Computed values

AgScCs2F6 (Fm-3m)
functional: HSE06
electron effective mass: 0.58 m_e

orthorhombic V2O5 (Pmmn), [001], [010] shear strain component = +3%
functional: PBEsol
electron effective mass: 2.69 m_e

CO2 (P42/mnm)
functional: rVV10
electron effective mass: 0.71 m_e

AuCsO (Cmcm)
functional: PBEsol
remark: doubtful: two programs disagree under PBEsol
electron effective mass: 1.04 m_e

GaNBr (C2/m)
functional: LDA
remark: doubtful
electron effective mass: 1.02 m_e

CdYAsO (P4/nmm)
functional: HSE06
electron effective mass: 0.18 m_e

SrSc2HfO6 (R-3)
functional: PBEsol
remark: doubtful
electron effective mass: 1.51 m_e

SC16 AlAs, with the lattice vectors of GaAs
functional: PBEsol
electron effective mass: 0.05 m_e
observed: unstrained AlAs (F-43m): electron mass 0.71 m_e (density-of-states, X minimum)

AlGaIn2P4 (R3m)
functional: LAK
electron effective mass: 0.18 m_e

Li2CdGeS3Se (Cm)
functional: SCAN+rVV10
electron effective mass: 0.24 m_e

C6H8O4 (P1), pressurized to 2 GPa
functional: r2SCAN
remark: doubtful
electron effective mass: 2.56 m_e

C22H32Se4 (P-1)
functional: PBEsol+D3
remark: doubtful
electron effective mass: 6.76 m_e

ZrMgTe2 (P63/mmc), pressurized to 2 GPa
functional: LDA
remark: doubtful: the gap is so narrow that the bands may be inverted
electron effective mass: 0.56 m_e

Ba2Cu2Cd2O5 (C2/m)
functional: r²SCAN+D3(BJ)-ATM
electron effective mass: 0.56 m_e

Ga3In5Se8 (P3m1)
functional: rev-vdW-DF2
remark: doubtful: the gap is so narrow that the bands may be inverted
electron effective mass: 0.07 m_e

Sr2Ra2SiGe (P-4m2)
functional: r2SCAN
remark: doubtful: the gap is so narrow that the bands may be inverted
electron effective mass: 0.20 m_e